Ba3Nb2Mo2O12 in R-3m, no. 166 / DFT (PBEsol) / ω_max(Γ) without LO-TO splitting 799 1/cm
Sc3MgSi in Cmce, no. 64 / r2SCAN meta-GGA (remark: the magnetic order is undecided) / net magnetic moment μ 0.28 Bohr magnetons per atom
BaZnTi2N4 in P6322, no. 182 / r2SCAN meta-GGA / mass density 4.36 g/cm³ / signed distance to the hull of all other phases (positive above) 16 meV atom⁻¹ / cohesive energy 5.28 eV per atom
K2NiF4-type Ca2SiO4 in I4/mmm, no. 139 / r2SCAN meta-GGA / net magnetic moment μ 0.00 Bohr magnetons per atom
Cu2O(SO4) in Fddd, no. 70 / HSE06 hybrid DFT / formation energy from the elements -1.05 eV per atom [experiment: Cu2O(SO4) (C2/m): formation enthalpy -223.8 kcal/mol (single crystal, 298 K)]
PbMoO4 in P-1 / r2SCAN meta-GGA / mass density 6.68 g/cm³ / signed distance to the hull of all other phases (positive above) 67 meV atom⁻¹ / cohesive energy 5.21 eV per atom [experiment: PbMoO4 (wulfenite, I41/a): density 6.815 g/cm³ (calculated from X-ray cell)]
NaSbO3 in I41, no. 80 / r2SCAN meta-GGA / formation energy from the elements -1.59 eV per atom
Tl3LuCd4Zn6Mn2Sc2S18 in P-3m1 / PBEsol, on the structure from r2SCAN / optical dielectric constant ε_∞ (PBEsol) 7.27
GaHfSbO6 in P-31c, no. 163 / r2SCAN+rVV10 / mass density 7.70 g/cm³ / signed distance to the hull of all other phases (positive above) 41 meV atom⁻¹ / cohesive energy 5.78 eV per atom
Mn6CoOs2 in C2/m, no. 12 / r2SCAN meta-GGA / mass density 10.72 g/cm³ / signed distance to the hull of all other phases (positive above) 83 meV atom⁻¹ / cohesive energy 4.55 eV per atom / total density of states (TDOS) at E_F 0.71 per eV per atom
Sr3Ca3Al4Te2O18 in P321 / r2SCAN meta-GGA / mean atomic volume 11.1 Å^3/atom
NiGa2Sb3 in Imm2 / r2SCAN+rVV10 / mass density 5.93 g/cm³ / signed distance to the hull of all other phases (positive above) 230 meV atom⁻¹ / cohesive energy 3.23 eV per atom / total density of states (TDOS) at E_F 0.55 per eV per atom
Ta2O2N in P63/m, no. 176 / r2SCAN meta-GGA / formation energy from the elements -2.24 eV per atom
(001)-oriented Ag2SiO3 surface in P212121, no. 19 / r2SCAN meta-GGA / surface formation energy 0.73 J m⁻²
CoPtGa2Te6 in C2/m, no. 12 / r2SCAN+rVV10 / mass density 7.24 g/cm³ / signed distance to the hull of all other phases (positive above) 18 meV atom⁻¹ / cohesive energy 3.56 eV per atom / total density of states (TDOS) at E_F 0.08 per eV per atom
(30-31)-oriented HfTi2 surface in P6/mmm, no. 191 / r2SCAN meta-GGA / surface formation energy 2.16 J m⁻²